Calculated properties

Crystal; Method; Remark; Result
single Mo adatom on 3% biaxially tensile-strained Au(111); r2SCAN+rVV10; "this method missed its lab check on metal adatoms; functionals disagree on its spin; one such structure, met by chance"; adsorption energy from the free atom, once it has entered or rearranged the surface -3.780 eV
dissociation of adsorbed AlFI2 into AlFI* and I* on Al-terminated Ni2Al3(10-11); optB88-vdW//rev-vdW-DF2; this method puts whole depositions too far uphill; reaction energy (each species adsorbed separately) -0.05 eV